{"formula": "CuAg2GeSe4", "sg": "I-4, No. 82", "case": "lattice parameters set to Ag2CuSnSe4 values", "xc": "DFT-r2SCAN", "nearest-neighbor distance averaged over all atoms [Å]": 2.491, "average nearest-neighbor distance at the 4-coordinate Ge site [Å]": 2.427}
{"formula": "Cd3MgS3Se", "sg": "Pmmm, No. 47", "case": "+0.75% biaxial strain parallel to (100)", "xc": "DFT-HSE06", "a-axis length [Å]": 3.840, "lattice parameter b [Å]": 5.502, "c-axis length [Å]": 7.785, "ρ_calc [g/cc]": 5.418, "nearest-neighbor distance averaged over all atoms [Å]": 2.710, "distance from sulfur to the closest atom in its first coordination shell [Å]": 2.696}
{"formula": "hafnium zirconium sulfide (Hf3ZrS8)", "sg": "C2/m, No. 12", "xc": "HSE06+D3", "computed E_g [eV]": 1.80}
{"formula": "titanium nickel silicide (TiNiSi4)", "sg": "F222, No. 22", "xc": "MACE-MPA-0 (machine-learned potential)", "E_f [eV atom⁻¹]": -0.29}
{"formula": "rubidium rhenium hydride (Rb3ReH6)", "sg": "Fm-3m, No. 225", "case": "lattice parameters set to Cs3ReH6 values", "xc": "SCAN", "DOS within ~0.2 eV of E_F [states/eV per atom]": 0.637, "spin polarization around the Fermi energy [%]": -100, "largest local magnetic moment (spin contribution) [μ_B]": 1.895}
{"formula": "CaCdSn intermetallic", "sg": "P63/mmc, No. 194", "xc": "DFT-PBEsol", "DOS within ~0.2 eV of E_F [states/eV per atom]": 0.266}
{"formula": "lanthanum copper arsenide (LaCu2As2)", "sg": "P-3m1, No. 164", "xc": "DFT-PBEsol", "atomic volume [Å3/atom]": 19.6}
{"formula": "Y3AsO6", "sg": "R-3, No. 148", "xc": "DFT-PBEsol", "elastic stiffness constant C33 [GPa]": 192.5, "elastic stiffness constant C44 [GPa]": 54.88, "ν (Hill average)": 0.326, "aggregate compressional wave velocity V_P [km/s]": 6.622, "transverse acoustic velocity v_T in polycrystalline form [km/s]": 3.363, "θ_D from the mean sound velocity [K]": 464.5}